First-principles data

AM05 run on Ga7As5Sb2 (#1), neutral Ga on the As site (Ga(As)) (site 3 of 5), 28-atom cell, chemical potentials of the pure elements (remark: doubtful: it includes the strain energy of another functional's geometry) finished: defect formation enthalpy ΔHf = 1.56 eV
r2SCAN-L run on YIr6Ge3Si (#187), neutral Si on the Ge site (Si(Ge)), 33-atom cell, chemical potentials of the pure elements (remark: doubtful: it includes the strain energy of another functional's geometry) finished: defect formation enthalpy ΔHf = -0.85 eV